Calculated properties

- peracetic acid (PAA) oxidation of the Si–Si bond of the Si model cluster SiHF2–SiH3 in aqueous solution, microsolvated by 3 additional H2O, c(etchant) = 1 mol/L, oxidation in multiple steps: PBE0-D3(BJ)/SMD//B3LYP-D4 (remark: this method missed its lab check) Gibbs free energy of activation ΔG‡ at 25 °C for the greatest climb from the reactants or any previously reached minimum 43.0 kJ mol⁻¹, common logarithm of the transition-state theory (TST) rate per bond per second in 1 molar etchant at 25 °C 5.3
- Si–O bond cleavage in Si(OH)2F-OSiH3 (a cluster model of SiO2) by aqueous NH2OH attacking through its O atom, plus 3 explicit H2O, etchant conc. 1 M, proceeding associatively on a path other than the lowest found: LC-ωPBE-D3(BJ)/SMD//B3LYP-D4 (remark: this method missed its lab check) Gibbs free energy of activation ΔG‡ at 25 °C for the greatest climb from the reactants or any previously reached minimum 81.6 kJ mol⁻¹
- aqueous cleavage of the Si-N bond of Si(NH2)3-N(SiH3)2 (a cluster model of silicon nitride) by water (helped by NH4⁺), explicit solvation by 3 further H2O, 1 mol dm⁻³ etchant, by an associative mechanism: ωB97M-V/SMD//B3LYP-D4 (remark: this method missed its lab check; probably overstates the barrier, as another protonated group would leave first; another path, with a much lower barrier, may be taken instead; ωB97M-V's Si-N barriers are far below those from measured etch rates) Gibbs free energy of activation ΔG‡ at 25 °C for the greatest climb from the reactants or any previously reached minimum 81.2 kJ mol⁻¹, common logarithm of the transition-state theory (TST) rate per bond per second in 1 molar etchant at 25 °C -1.4
- aqueous cleavage of the Si-N bond of Si(NH2)3-NHSiH3 (a cluster model of silicon nitride) by water (helped by acetic acid), explicit solvation by 3 further H2O, 1 mol dm⁻³ etchant, by an associative mechanism: ωB97M-V/SMD//B3LYP-D4 (remark: this method missed its lab check; ωB97M-V's Si-N barriers are far below those from measured etch rates) Gibbs free energy of activation ΔG‡ at 25 °C for the greatest climb from the reactants or any previously reached minimum 25.3 kJ mol⁻¹, common logarithm of the transition-state theory (TST) rate per bond per second in 1 molar etchant at 25 °C 8.4, Eyring log(k2/M⁻¹ s⁻¹) per bond at 25 °C and infinite dilution 8.4
- the aqueous cleavage of the Ga-N bond of Ga(OH)2(H2O)-NHGa(OH)2(H2O) (a cluster model of GaN) by F⁻, 3 further explicit waters, etchant at 1 mol/L, a path on which the metal first binds the new group: ωB97M-V/SMD//B3LYP-D4 (remark: this method missed its lab check; the metal has fewer neighbors than in many solids, so may react far more easily than its film; the metal may hold too few waters; ωB97M-V's barriers on metals are below measured ones; forms with a further bridge, which can be much lower, were left out) Gibbs free energy of activation ΔG‡ at 25 °C for the greatest climb from the reactants or any previously reached minimum 52.9 kJ mol⁻¹, common logarithm of the transition-state theory (TST) rate per bond per second in 1 molar etchant at 25 °C 3.5
- aqueous Si-Si cleavage reaction between HF and the Si(SiH3)2(OH)-SiH3 cluster model of silicon, explicit solvation by 3 further H2O, 1 mol dm⁻³ etchant, by an associative mechanism: r²SCAN-D4/SMD//B3LYP-D4 (remark: this method missed its lab check) Gibbs free energy of activation ΔG‡ at 25 °C for the greatest climb from the reactants or any previously reached minimum 93.0 kJ mol⁻¹, common logarithm of the transition-state theory (TST) rate per bond per second in 1 molar etchant at 25 °C -3.5
- GeH(GeH3)2-H + ClO⁻ reaction (aqueous Ge–H oxidation, Ge cluster model), 3 additional explicit water molecules, 1 M etchant, single-step oxidation: PBE0-D3(BJ)/SMD//B3LYP-D4 (remark: this method missed its lab check; B3LYP-D4 and ωB97M-V disagree, so the saddle may be misplaced; ωB97M-V's barriers for Ge and SiGe are far above those from measured etch rates) Gibbs free energy of activation ΔG‡ at 25 °C for the greatest climb from the reactants or any previously reached minimum 101.3 kJ mol⁻¹, common logarithm of the transition-state theory (TST) rate per bond per second in 1 molar etchant at 25 °C -4.9
- the aqueous cleavage of the Si-O bond of Si(OH)3-OSO2OH (a cluster model of SiO2 in sulfuric acid) by acid hydrolysis with H3O⁺, 3 further explicit waters, etchant at 1 mol/L, associative path: ωB97M-V/C-PCM//B3LYP-D4 (remark: this method missed its lab check; probably too high, as the hydronium must stay beside the bond) Gibbs free energy of activation ΔG‡ at 25 °C for the greatest climb from the reactants or any previously reached minimum 49.3 kJ mol⁻¹, common logarithm of the transition-state theory (TST) rate per bond per second in 1 molar etchant at 25 °C 4.2